formula & space group & system & theory & result \\
\hline
CuAl & C2/m, #12 & - & r2SCAN & temperature coefficient of resistance (TCR) at room temperature 0.38 % per K; volume resistivity at 77 K 0.99 μΩ·cm; electrical resistivity ρ at room temperature of a 8 nm wire oriented along the most favourable of the three axes 17 μΩ·cm; current-weighted MFP at room temperature 19 nm; Drude scattering time τ at room temperature 17 fs; electronic contribution to the thermal conductivity at room temperature (Wiedemann–Franz law) 110 W m⁻¹ K⁻¹ \\
Sn2P2Se6 & P21/c & at 300 K & r2SCAN+rVV10 & 100 × F$_{cubic}$/F$_{harmonic}$ at classical thermal displacements 18; 100 × τ$_{4ph}$⁻¹/τ$_{total}$⁻¹ for heat-carrying modes 17; 100 × κ$_C$/(κ$_P$ + κ$_C$) 34 \\
CsAuF$_4$ & Immm, #71 & - & r2SCAN & average second-order on-site IFC of Cs atoms 34 N/m; average second-order on-site IFC of Au atoms 580 N/m; average second-order on-site IFC of F atoms 139 N/m \\
SmRhSn & P$\bar{6}$2m, #189 & - & r2SCAN & average phonon frequency of the Sm atoms 100 cm^-1; average phonon frequency of the Rh atoms 113 cm^-1; average phonon frequency of the Sn atoms 125 cm^-1 \\
CaBi2O4 & C2/m & electrons & HSE06 with spin–orbit coupling & Seebeck coefficient S at T = 600 K and doping concentration 1e+18 cm⁻³ -519 μV K⁻¹; Seebeck coefficient S at T = 600 K and doping concentration 1e+19 cm⁻³ -322 μV K⁻¹; Seebeck coefficient S at T = 600 K and doping concentration 1e+20 cm⁻³ -143 μV K⁻¹ \\
RbVO(PO$_4$) & P2$_1$2$_1$2$_1$, #19 & - & r2SCAN+U and HSE06 & elastic constant C$_{44}$ 24.6 GPa; elastic constant C$_{55}$ 20.7 GPa; elastic constant C$_{66}$ 21.1 GPa \\
BaZr(AsO$_4$)$_2$ & C2/m, #12 & electrons as charge carriers & HSE06 with spin–orbit coupling & Seebeck coefficient S at room temperature and doping concentration 1e+18 cm⁻³ -568 μV K⁻¹; Seebeck coefficient S at room temperature and doping concentration 1e+19 cm⁻³ -370 μV K⁻¹; Seebeck coefficient S at room temperature and doping concentration 1e+20 cm⁻³ -173 μV K⁻¹; Seebeck coefficient S at room temperature and doping concentration 1e+21 cm⁻³ -28 μV K⁻¹ \\
SmCoSb$_2$ & P4/nmm, #129 & - & PBEsol & electron-phonon resistivity at 300 K 39.0 μΩ·cm \\